crystal, method, remark, result
"Cu2O grown in a hydrogen ambient (10^−2 bar, 1100 °C, anion share 1) with Na at a doping level of 10^18 cm⁻³ and given a post-growth anneal at 400 °C", VASP (PBEsol), "hydrogen from H2 or its compound with the anion, whichever gives it the lower chemical potential", acceptor binding energy 0.145 eV
"CuGaSe2 with 10^15 potassium dopant atoms per cubic centimetre, synthesized at 350 °C with the anion share set to 1 and the copper share to 0.9", VASP (PBEsol), -, acceptor binding energy 0.0408 eV; supersaturation expressed as a chemical potential difference 0.956 eV
"CuScO2, doped with 10^20.7 cm⁻³ Mg, grown at 1100 °C with anion share 0 and copper share 1", VASP (PBEsol with hybrid band edges), -, acceptor binding energy 0.256 eV
"GaN, doped with 10^15.7 cm⁻³ Mg, grown at 900 °C with anion share 1 and 10^0 bar of hydrogen, annealed at 850 °C", VASP (PBEsol with hybrid band edges), "hydrogen from H2 or its compound with the anion, whichever gives it the lower chemical potential", acceptor binding energy 0.529 eV
"CdTe:Li ([Li] = 10^16.9 cm⁻³, growth temperature 650 °C, anion share 1)", HSE (33% exact exchange) with PBEsol spin-orbit shift, -, acceptor binding energy 0.0498 eV
germanium containing 10^19.75 gallium atoms per cm³ and grown at 800 °C, "HSE (25% exact exchange in Si, 33% in Ge)", -, acceptor binding energy 0.00983 eV
"ZnO grown in a hydrogen ambient (10^0 bar, 1300 °C, anion share 1) with Li at a doping level of 10^19 cm⁻³ and given a post-growth anneal at 1100 °C", HSE (33% exact exchange) with charged-cell correction, "hydrogen from H2 or its compound with the anion, whichever gives it the lower chemical potential", acceptor binding energy 0.499 eV
"SnS:Na ([Na] = 10^20.02 cm⁻³, growth temperature 600 °C, anion share 0.9)", HSE (33% exact exchange), -, acceptor binding energy 0.00140 eV
"GeO2, doped with 10^15.6 cm⁻³ Al, grown at 1250 °C with anion share 1 and 10^0 bar of hydrogen, annealed at 900 °C", VASP (PBEsol), "hydrogen from H2 or its compound with the anion, whichever gives it the lower chemical potential", acceptor binding energy 0.112 eV
"Mg/In co-doped cubic GaN grown at 1400 °C and anion share 1, with Mg and In concentrations of 10^16.2 and 10^19 cm⁻³ respectively", VASP (PBEsol with hybrid band edges), -, acceptor binding energy 0.127 eV
"solid solution of 30 mol% MgTe in ZnTe, Li-doped at a level of 10^18.3 cm⁻³, grown under hydrogen (10^0 bar, 1000 °C, anion share 0.75) and thermally annealed at 450 °C", HSE (33% exact exchange) with PBEsol spin-orbit shift, -, acceptor binding energy 0.0935 eV